{"compound": "(10-11)-oriented Zr6Fe7 surface", "space_group": "R-3m", "system": "d_slab = 12.7 Å", "method": "DFT-PBEsol", "vacuum work function [eV]": 3.57}